Calculated properties

MgCu4Sn (space group F-43m), r2SCAN structure; HSE06; mean Fermi velocity 10.2 ×10⁵ m/s
211 MAX phase AlCTa$_2$, r2SCAN-relaxed structure; HSE06; mean Fermi velocity 7.99 ×10⁵ m/s
ZrIn3 (space group I4/mmm), r2SCAN structure; r2SCAN+SOC; mean Fermi velocity 7.65 ×10⁵ m/s
B19′ CuZr martensite, relaxed using the r2SCAN functional, a the shortest axis and c the longest; r2SCAN (remark: the lattice has imaginary phonons at 295 K in one or more functionals); mean Fermi velocity 2.86 ×10⁵ m/s
B2 ScRh (space group Pm-3m), r2SCAN structure; r2SCAN+SOC; mean Fermi velocity 7.18 ×10⁵ m/s
InLaPd$_2$ (space group P6$_3$/mmc), r2SCAN-relaxed structure; r2SCAN; mean Fermi velocity 6.53 ×10⁵ m/s
AuLa (space group Cmcm), DFT-r2SCAN optimised structure, a$_0$ < c$_0$ < b$_0$; r2SCAN; mean Fermi velocity 5.69 ×10⁵ m/s
Bi$_3$CuZr$_5$ (space group P6$_3$/mcm), r2SCAN-relaxed structure; PBEsol; mean Fermi velocity 3.69 ×10⁵ m/s
PPd$_3$ (space group Pnma), relaxed using the r2SCAN functional, c the shortest axis and b the longest; r2SCAN+SOC; mean Fermi velocity 5.00 ×10⁵ m/s
Mg3Co2Ga7 (space group C2/c), r2SCAN structure, axes a < c < b; r2SCAN+SOC; mean Fermi velocity 4.33 ×10⁵ m/s
MgPPd$_5$ (space group P4/mmm), r2SCAN-relaxed structure; PBEsol; mean Fermi velocity 6.00 ×10⁵ m/s
NaTl (space group Cmcm), r2SCAN structure, axes c < b < a; HSE06; mean Fermi velocity 9.08 ×10⁵ m/s
Be$_2$Nb$_3$ (space group P4/mbm), r2SCAN-relaxed structure; HSE06; mean Fermi velocity 4.53 ×10⁵ m/s
Lu$_3$Pt$_4$ (space group R$\bar{3}$), r2SCAN-relaxed structure; r2SCAN+SOC; mean Fermi velocity 4.63 ×10⁵ m/s
RhSn (space group P213), r2SCAN structure; r2SCAN+SOC; mean Fermi velocity 3.26 ×10⁵ m/s
C49 TiSi2 (space group Cmcm), r2SCAN structure, axes a < c < b; PBEsol; mean Fermi velocity 4.82 ×10⁵ m/s
cubic Laves phase Al$_2$La, r2SCAN-relaxed structure; r2SCAN+SOC; mean Fermi velocity 4.71 ×10⁵ m/s
Al$_2$LiPd (space group Fm$\bar{3}$m), r2SCAN-relaxed structure; PBEsol; mean Fermi velocity 11.1 ×10⁵ m/s
beta′-AgZn, r2SCAN-relaxed structure; r2SCAN+SOC; mean Fermi velocity 15.5 ×10⁵ m/s
CsCl-type LiPd (space group Pm-3m), r2SCAN structure; HSE06; mean Fermi velocity 12.8 ×10⁵ m/s
PtSiTi (space group Pnma), r²SCAN geometry, b < a < c setting; r2SCAN; mean Fermi velocity 2.41 ×10⁵ m/s
IrNb (space group P4/mmm), r2SCAN-relaxed structure; r2SCAN+SOC (remark: the lattice has imaginary phonons at 295 K in one or more functionals); mean Fermi velocity 7.16 ×10⁵ m/s
Be$_{17}$Zr$_2$ (space group R$\bar{3}$m), r2SCAN-relaxed structure; r2SCAN+SOC; mean Fermi velocity 6.55 ×10⁵ m/s
LaPd$_2$Sb$_2$ (space group P4/nmm), r2SCAN-relaxed structure; HSE06; mean Fermi velocity 7.81 ×10⁵ m/s
CaGaSn (space group P63/mmc), r2SCAN structure; LAK; mean Fermi velocity 5.43 ×10⁵ m/s
filled β-Mn-type CMo$_3$Re$_2$, r2SCAN-relaxed structure; r2SCAN+SOC; mean Fermi velocity 1.67 ×10⁵ m/s
Rh3Pb2S2 (space group R-3m), r2SCAN structure; HSE06; mean Fermi velocity 3.75 ×10⁵ m/s
B$_4$LaOs$_4$ (space group P4$_2$/n), r2SCAN-relaxed structure; LAK; mean Fermi velocity 2.01 ×10⁵ m/s
In$_5$IrLa (space group P4/mmm), r2SCAN-relaxed structure; r2SCAN+SOC; mean Fermi velocity 7.77 ×10⁵ m/s
AlC$_2$Ta$_3$ (space group P6$_3$/mmc), r2SCAN-relaxed structure; LAK; mean Fermi velocity 5.02 ×10⁵ m/s
CaZn2Si2 (space group I4/mmm), r2SCAN structure; PBEsol; mean Fermi velocity 8.54 ×10⁵ m/s
LiMg$_2$Tl (space group Fm$\bar{3}$m), r2SCAN-relaxed structure; r2SCAN+SOC (remark: the lattice has imaginary phonons at 295 K in one or more functionals); mean Fermi velocity 7.50 ×10⁵ m/s